{"formula": "intermetallic Ir2Cu3", "sg": "C2/m", "xc": "PBEsol", "near-Fermi-level density of states (DOS, window half-width ≈ 0.4 eV) [states/eV per atom]": 0.642, "highest zone-center phonon frequency of the computed cell [1/cm]": 257.9}
{"formula": "ordered Mg0.375Hg0.375Zn0.25O", "sg": "P4mm", "case": "cell parameters taken from Mg3Cd3Zn2O8", "xc": "r2SCAN", "near-Fermi-level density of states (DOS, window half-width ≈ 0.4 eV) [states/eV per atom]": 0.064}
{"formula": "zirconium germanide ZrGe2", "sg": "P21/m", "xc": "r2SCAN", "near-Fermi-level density of states (DOS, window half-width ≈ 0.4 eV) [states/eV per atom]": 0.279, "highest zone-center phonon frequency of the computed cell [1/cm]": 252.2}
{"formula": "Ba10CaLa", "sg": "I4/mmm", "xc": "r2SCAN", "near-Fermi-level density of states (DOS, window half-width ≈ 0.4 eV) [states/eV per atom]": 1.469, "highest zone-center phonon frequency of the computed cell [1/cm]": 106.1}
{"formula": "vanadium rhenium phosphide VReP2", "sg": "P-3m1", "xc": "r2SCAN", "near-Fermi-level density of states (DOS, window half-width ≈ 0.4 eV) [states/eV per atom]": 0.480, "highest zone-center phonon frequency of the computed cell [1/cm]": 458.5}
{"formula": "Ga", "sg": "R-3m", "xc": "LDA", "near-Fermi-level density of states (DOS, window half-width ≈ 0.4 eV) [states/eV per atom]": 0.280}
{"formula": "Ca2MnNi2", "sg": "C2/m", "xc": "r2SCAN", "near-Fermi-level density of states (DOS, window half-width ≈ 0.4 eV) [states/eV per atom]": 0.541, "shear modulus (VRH average) [GPa]": 31.94, "E_VRH [GPa]": 81.69, "largest on-site spin moment [μ_B]": 3.982, "Poisson's ratio from the Hill-averaged bulk and shear moduli": 0.279, "longitudinal acoustic velocity (polycrystalline average) [km s⁻¹]": 4.926}
{"formula": "zirconium scandium vanadium germanide Zr3ScV4Ge4", "sg": "I4mm", "xc": "r2SCAN+D3(BJ)-ATM", "near-Fermi-level density of states (DOS, window half-width ≈ 0.4 eV) [states/eV per atom]": 0.599}
{"formula": "TiCrRu2Ir4", "sg": "P4/mmm", "xc": "PBEsol+SOC", "near-Fermi-level density of states (DOS, window half-width ≈ 0.4 eV) [states/eV per atom]": 0.865}
{"formula": "intermetallic Ba2SrLa3Ca6", "sg": "I4mm", "case": "+3% equibiaxial strain in (110)", "xc": "WC", "near-Fermi-level density of states (DOS, window half-width ≈ 0.4 eV) [states/eV per atom]": 1.602}
{"formula": "Sr4Ir2Pt2C3N", "sg": "Fmmm", "xc": "LAK", "near-Fermi-level density of states (DOS, window half-width ≈ 0.4 eV) [states/eV per atom]": 0.329}
{"formula": "zirconium gallium silicide Zr4Ga3Si5", "sg": "Cm", "xc": "r2SCAN", "near-Fermi-level density of states (DOS, window half-width ≈ 0.4 eV) [states/eV per atom]": 0.339}
{"formula": "BaZn2AlGe", "sg": "Fmm2", "xc": "PBEsol", "near-Fermi-level density of states (DOS, window half-width ≈ 0.4 eV) [states/eV per atom]": 0.325}
{"formula": "A15 V3Ir", "xc": "r2SCAN", "near-Fermi-level density of states (DOS, window half-width ≈ 0.4 eV) [states/eV per atom]": 0.704, "highest zone-center phonon frequency of the computed cell [1/cm]": 344.8}
{"formula": "intermetallic PdCuZn2", "sg": "Pmmn", "xc": "HSE06", "near-Fermi-level density of states (DOS, window half-width ≈ 0.4 eV) [states/eV per atom]": 0.255, "shear modulus (VRH average) [GPa]": 35.27, "E_VRH [GPa]": 96.77, "Poisson's ratio from the Hill-averaged bulk and shear moduli": 0.372, "longitudinal acoustic velocity (polycrystalline average) [km s⁻¹]": 4.354, "speed of sound (shear waves, polycrystal) [km s⁻¹]": 1.967}
{"formula": "molybdenum hydride Mo2H", "sg": "I41/amd", "xc": "SG4", "near-Fermi-level density of states (DOS, window half-width ≈ 0.4 eV) [states/eV per atom]": 0.738}